Simulation summary

formula	symmetry	functional	remark	total magnetic moment per atom [μ_B/atom]
PbSi3	P-4m2	r²SCAN	-	0.00
potassium platinum carbide (K2PtC2)	No. 164	rev-vdW-DF2	-	0.00
lithium cerium arsenide (Li2CeAs2)	No. 164	r²SCAN	-	0.00
wurtzite zinc telluride	-	r²SCAN	-	0.00
ordered Ba0.5Sr0.5CuO2	No. 123	r²SCAN+U	-	0.00
cesium terbium cadmium selenide (CsTbCdSe3)	No. 63	r²SCAN	4f moments left out	0.00
cubic indium(III) arsenide	No. 216	r²SCAN+rVV10	-	0.00
V2Ni intermetallic	No. 136	r²SCAN	the magnetic order is undecided	0.12
Sr10Bi4O3	I4/mmm	r²SCAN+rVV10	-	0.00
RuSb	Pnma	GGA-PBEsol	-	0.00
tantalum carbide (Ta3C2)	No. 166	r²SCAN	-	0.00
La2SbS5	No. 55	r²SCAN	-	0.00